Q: What does RPBE//r2SCAN+rVV10 give for the etch step *NbF3 + *F → NbF4(g) (the Nb is an adatom, and takes F from the terrace) on Nb(110) with 0.8×10¹⁴ F/cm² on its terrace (1.23 nm² cell) (remark: not checked against measurements; the open-shell product is less sure)?
A: The desorption energy of the gaseous product is 2.12 eV.

Q: What does PBE0-D3(BJ) on r2SCAN+rVV10 geometries give for one Ne atom in TiSi2O6 glass (at one cell's lowest site, centred 3.03 Å from the nearest atom of the undisturbed glass, closest contact Ne to O 3.03 Å) (remark: not checked against measurements; a learned potential made the glass)?
A: The solution energy (from the free gas, negative if bound) is -0.10 eV.

Task: estimate the harmonic transition-state theory on optB88-vdW//rev-vdW-DF2 result for the decomposition of surface-bound H2 to 2 surface-bound hydrogen atoms on Ru(10-15) already carrying 14.8 H per nm² (1.35 nm² cell) (remark: the same calculation in rev-vdW-DF2 missed its lab check on clean surfaces' barriers; an adsorbed state may be short-lived; it may split as it lands; the layer has a lower arrangement that the search missed).
Answer: log10 of the forward rate constant in s⁻¹ (200 °C) 12.8, log10 of the forward rate constant in s⁻¹ (300 °C) 12.9 and log10 of the forward rate constant in s⁻¹ (400 °C) 12.9

Task: estimate the HSE06 on r2SCAN geometries result for a Zn atom (bonded to 4 O; 3.94 Å from the defect) at an O vacancy (charge +2; the missing O was bonded to 1 In and 2 Ga; nearest metals Ga at 1.7 Å, Ga at 2.2 Å, In at 2.3 Å, Zn at 3.1 Å and In at 3.3 Å) in amorphous In-Ga-Zn-O (In:Ga:Zn = 2:1:1) (remark: such values missed their lab check; a learned potential made the glass; includes a lasting rearrangement of the glass).
Answer: quadrupole coupling C_Q of ⁶⁷Zn 22.3 MHz

Task: estimate the PBEsol + non-self-consistent spin-orbit coupling on rescaled r2SCAN geometries result for a free-standing 0.64 nm diameter [2-1-10] nanowire of Re (space group P63/mmc) (6 atoms per repeat, 300 K, current along the wire) (remark: not checked against measurements).
Answer: ballistic conductance 5.60 G₀, ballistic conductance per cross-sectional area 1.37 ×10¹⁵ S/m², ratio to the bulk's ballistic conductance per area 1.41 and ratio to the bulk's conductivity (at the same constant relaxation time) 1.29

Q: What does RPBE-D3//r2SCAN+rVV10 give for ZnEt₂ on the pristine GaSb(110) surface (coverage 0.63 per nm², reacted: split into ZnC2H5 (on Sb) and C2H5 (on Ga), 1 Zn-C bond opened) (remark: the same calculation in r2SCAN+rVV10 missed its lab check; other products may be lower)?
A: The reactive adsorption energy from the gas (negative if exothermic) is -1.14 eV.

Task: estimate the HISS result for H at an interstitial site near the interface between HfO2/SiO2 and strained Si0.75Ge0.25(001) (in-plane lattice parameter of Si) (1.3 Å into the amorphous SiO2 from interface 1, the upper (001) face of Si0.75Ge0.25 against SiO2, bonded to 1 Si at charge +1, bonded to 1 Si at charge -1) (remark: one site in one model; a metastable level in HSE06; its rebonding leaves an atom further out short of a bond; not converged with the cell's size; the same calculation in HSE06 missed its lab check).
Answer: transition level above valence band of Si0.75Ge0.25 (+1/0) 0.17 eV

Task: estimate the DFT-HSE06 result for a beryllium-for-gallium substitution complexed with a zinc-for-gallium substitution (BeGa–ZnGa) in GaN (net spin 1 μB at charge +1 and 0 μB at charge 0) (remark: one charge is never the lowest (negative U); such energies were too low in their lab check).
Answer: vertical emission energy if radiative (electron capture at charge +1) 1.49 eV and vertical photoionization energy (hole release from charge +1) 1.72 eV

Q: What does PBE0-D3(BJ)//ωB97X-D3(BJ) give for the protonolysis reaction MoF5(g) + CH3OH(g) → Mo(CH3O)F4(g) + HF(g) (remark: the same calculation in ωB97M-V missed its lab check on activation energies)?
A: The activation enthalpy at 298 K (from separated reactants, doublet path) is -24.7 kJ/mol.

Q: What does HISS give for a gallium-for-titanium substitution (GaTi) in rutile O2Ti (space group P42/mnm, #136) (net spin 1 μB at charge 0 and 0 μB at charge -1) (remark: depends on the cell's size; the host itself traps this carrier about as well; this method missed its lab check)?
A: The transition level above valence band (0/-1) is 0.85 eV and the transition level below conduction band (0/-1) is 3.30 eV.

Task: estimate the RPBE//r2SCAN+rVV10 result for the etch step (*C)3SiH + H2O2(g) → (*C)2SiH(OH) + *C(OH) (H2O2 breaking the Si-C back bond) on 4H-SiC(0001), with one H on each top Si atom (0.98 nm² cell) (remark: not checked against measurements; on the hexagonally stacked one of this polytype's two terraces; other bonds change too).
Answer: reaction energy (from the separated reactants to the product) 0.88 eV

Task: estimate the rev-vdW-DF2//r2SCAN+rVV10 result for the reaction N2H4(g) + CH3* → N2H3* + CH4(g) (exchange with a surface group; the molecule's H atom bonds to the surface group's C atom, and the rest of the molecule stays on the surface) at a surface In atom on H-passivated InN(0001), except at the reaction site (H on three top atoms in four, a neighbouring In bears H, 1.30 nm² cell) (remark: not checked against measurements).
Answer: activation barrier (from the adsorbed state) 1.28 eV, transition-state energy (relative to the separated reactants) -0.18 eV and reverse barrier (from the adsorbed products) 0.49 eV